Calculated properties

* Sc2InAlN4 (P4/mmm, tetragonal): GW (G0W0@PBE) theoretical bandgap 1.83 eV
* GaAlAs2 (P3m1), +1.2% biaxial strain in the (0001) plane: DFT-r2SCAN theoretical bandgap 1.25 eV